## SrPd₂As₂ (space group I4/mmm), in the SrCo₂As₂ lattice
PET-OMat-S (machine-learned potential) results
lowest optical phonon frequency at Γ (imaginary shown as negative): 58.18 cm-1

## BaGaAlSe₄ (space group P4/nbm), (001) in-plane biaxial strain of +0.75%
HSE06+BSE results
refractive index at 589 nm including excitonic effects: 2.591

## LaRh₂B₂N (space group I4/mmm)
HSE06 hybrid DFT results
elastic modulus C33: 349.4 GPa
elastic modulus C44: 80.44 GPa
νH: 0.316
polycrystalline P-wave velocity: 6.286 km s⁻¹
S-wave velocity of the polycrystalline material: 3.260 km s⁻¹
elastic-constant Debye temperature TD: 469.3 K

## MoTa₂NbC₄ (space group P4/mmm)
HSE06 hybrid DFT results
computed electronic band gap: 0.00 eV

## CdAlSbTe (space group R3m)
DFT (PBEsol) results
bulk modulus B0: 47 GPa

## Ni6FeSb (space group Cmmm)
r2SCAN meta-GGA results
lowest optical phonon frequency at Γ (imaginary shown as negative): 109.0 cm-1

## TiMoSSe₃ (space group P3m1)
GFN1-xTB (tight binding) results
remark: doubtful: it relaxed to a cell whose proportions differ from the given one's by over 8%
computed electronic band gap: 0.00 eV

## ordered Ta₀.₅Nb₀.₅WP₂ (space group P6̄m2)
DFT (PBEsol) results
bulk modulus B0: 232 GPa